DFT results

| compound | case | method | remark | Co 2p3/2 core-level shift with respect to the substrate line [eV] | Co 2p3/2 BE shift from the substrate line (initial-state part only) [eV] | final-state contribution to the Co 2p3/2 core-level shift relative to the substrate peak [eV] |
|---|---|---|---|---|---|---|
| uncovered (0001) face of cobalt | surface Co atom (bonded to 9 Co, and to Sn of the adsorbate; level with the adsorbate-free surface's top heavy atom; one of 2 alike) beside reacted SnCl4 (split into Sn (on Co) and 4 × Cl (on Co)), surface coverage 1.19 nm⁻² | r2SCAN ΔSCF on r2SCAN+rVV10 geometries | its lab check passed, but had no case like this; other products may be lower; about the mean of a spin-split line | -0.06 | -0.10 | 0.04 |